compound & symmetry & case & functional & result \\
\hline
Sm2Ni2In & Cmmm & - & DFT-PBEsol & unit-cell edge length a 3.900 Å; b 13.79 Å; cell length c 3.875 Å; theoretical density 8.492 g cm⁻³; average nearest-neighbor distance 2.663 Å \\
Al4In2P3Sb3 & P3m1 & - & DFT-r2SCAN & unit-cell edge length a 4.210 Å; cell length c 20.73 Å; theoretical density 4.154 g cm⁻³; average nearest-neighbor distance 2.497 Å; min. Al–1NN distance 2.356 Å; first-shell Al bond distance (max.) 2.663 Å \\
Cu2GaNi3 & Cmmm & +1% uniaxial strain along [001] & DFT-r2SCAN & unit-cell edge length a 3.668 Å; b 10.87 Å; cell length c 3.372 Å; theoretical density 9.210 g cm⁻³; average nearest-neighbor distance 2.465 Å; min. Ga–1NN distance 2.469 Å \\
B2FeNi & Imma & - & DFT-PBEsol & unit-cell edge length a 2.906 Å; b 2.942 Å; cell length c 14.51 Å; theoretical density 7.289 g cm⁻³; average nearest-neighbor distance 1.934 Å \\